Computed values

1. 3C-SiC (F-43m) with Zn on 3.12% of the C sites (1.5×10²¹ cm⁻³), periodic array of neutral dopants, at the undoped r2SCAN lattice, no spin-orbit coupling: r²SCAN (remark: not checked against measurements; the valence band edge is ill-defined) computed mean energy of the majority-spin Zn p level in the gap (above the valence band edge) 1.14 eV, computed bottom of the majority-spin Zn p level in the gap (above the valence band edge) 0.81 eV, computed top of the majority-spin Zn p level in the gap (above the valence band edge) 1.40 eV, filling of the majority-spin Zn p level in the gap 100 %, share on Zn of the majority-spin Zn p level in the gap 28 %